Calculated properties

compound  space group  functional  partial DOS of La 5d states at E$_{F}$ per eV and La atom  partial DOS of La 4f states at E$_{F}$ per eV and La atom  partial DOS of Mo 4d states at E$_{F}$ per eV and Mo atom  partial DOS of O 2p states at E$_{F}$ per eV and O atom  partial DOS of N 2p states at E$_{F}$ per eV and N atom
LaMoON$_{2}$  P2$_{1}$/c  r2SCAN  0.042  0.025  0.42  0.025  0.082